ZrCdIn2 in I4/mmm by r2SCAN -> energy of formation -0.29 eV per atom
TiGeTe3 in Pnma by r2SCAN+D4 -> energy of formation -0.49 eV per atom
LiTcO(PO4) in Cmme by r2SCAN -> density 4.24 g/cm³, energy above competing phases 84 meV/atom, cohesive energy 5.26 eV/atom
Nb5Rh3O in P63/mcm by r2SCAN -> density 9.65 g/cm³, energy above competing phases 44 meV/atom, cohesive energy 6.47 eV/atom, states at Fermi level 0.88 per eV per atom
Li4SnS4 in I41/a by r2SCAN -> density 2.63 g/cm³, energy above competing phases 73 meV/atom, cohesive energy 3.51 eV/atom [measured: Li4SnS4 (orthorhombic, Pnma): density 2.6 g/cm³ (100 K, X-ray density)]
KLiP2O6 in C2, gap: HSE06, wavelength: 589, thickness: 500 by r2SCAN -> calculated Kane energy of the transition across the least direct gap 0.34 eV
Tl2FeS5 in C2 by r2SCAN -> net moment 0.00 μB per atom
TlGaTe2 in Pnma by r2SCAN -> calculated least direct gap 1.28 eV
LuHfIr2Ge in Imm2 by PBE -> net moment 0.00 μB per atom
BaHg(CO3)2 in P21/c by DD-r2SCANH with spin-orbit coupling -> excess of the least direct gap over the band gap by DD-r2SCANH 0.24 eV
ZrCo2Zn in Fm-3m by r2SCAN -> density 8.19 g/cm³, energy above competing phases 34 meV/atom, cohesive energy 4.38 eV/atom, states at Fermi level 0.42 per eV per atom
RbReO4 in I41/amd by r2SCAN -> volume 21.5 Å³ per atom
tetragonal RbCrF3 perovskite in I4/mcm by r2SCAN -> net moment 0.00 μB per atom
CoMnPN3 in Cc, element: Co by r2SCAN+U+V (U and V by linear response) -> largest moment of an atom by r2SCAN+U+V 4.02 μB
Cu2ZnTcO6 in P-1 by r2SCAN -> calculated least direct gap 0.57 eV
KHF2 in Fmm2 by r2SCAN -> net moment 0.00 μB per atom